Calculated properties

| compound | case | functional | remark | ICOHP(Cl-Mo), mean for added Cl bonded to 1 Mo [eV] | mean ICOBI per Cl–Mo bond, added Cl with 1 Mo neighbors |
|---|---|---|---|---|---|
| initially bare α-MoO3(010) with 3.1 × 10¹⁴ O atoms/cm² each replaced by 2 Cl | 1.29 nm² slab cell | r2SCAN+rVV10 | a rebuilt layer, which a real surface needn't reach; from a provisional projection; the slab may be too thin | -4.79 | 0.90 |